HSE06 hybrid DFT run on hexagonal boron nitride, complex formed by a boron-on-nitrogen antisite defect and a boron-on-nitrogen antisite defect (BN–BN), at the measured lattice, charge -1, spin 1/2, about Cs symmetry, nucleus: B with 4 B at 1.56 to 1.82 Å, part of the defect and with the most spin, mean of 2 alike finished: quadrupole coupling eQVzz/h of ¹¹B = -2.64 MHz, field-gradient asymmetry η = 0.71, net spin on the atom (in its Voronoi cell) = 0.189 electrons, net s spin on the atom (in its PAW sphere) = 0.003 electrons, net p spin on the atom (in its PAW sphere) = 0.096 electrons